Simulation summary

* TiAlN2 [I41/amd], interstitial I, I takes a site of N and pushes that atom out, under 1 bar of I2, if no compound forms: r²SCAN (remark: not checked against measurements; the small cell strains the interstitial, raising its energy) log₁₀ c_eq (dissolved I atoms per host atom, T = 100 °C) -202.6, log₁₀ c_eq (dissolved I atoms per host atom, T = 400 °C) -114.6, log₁₀ c_eq (dissolved I atoms per host atom, T = 800 °C) -73.7